PBE run on NaLiMn2S4 in Pm finished: density = 2.528 g/cm³, mean distance to the nearest neighbour = 2.307 Å, lattice constant a = 6.612 Å, lattice constant b = 3.888 Å, lattice constant c = 6.848 Å, β of the conventional cell = 90.75 °
PBEsol run on YGaN2 in P-3m1 finished: density = 6.520 g/cm³, mean distance to the nearest neighbour = 2.268 Å, lattice constant a = 3.248 Å, lattice constant c = 15.61 Å, mean distance from the Ga site to its 6 nearest neighbours = 2.214 Å
PBE run on LiHgSn in P63/mmc finished: density = 7.739 g/cm³, mean distance to the nearest neighbour = 3.004 Å, lattice constant a = 4.959 Å, lattice constant c = 6.573 Å, mean distance from the Hg site to its 11 nearest neighbours = 3.179 Å
PBE+D3(BJ) run on Zr4S7Se in P3m1 finished: density = 4.183 g/cm³, mean distance to the nearest neighbour = 2.567 Å, lattice constant a = 3.647 Å, lattice constant c = 23.03 Å, mean distance from the Zr site to its 6 nearest neighbours = 2.573 Å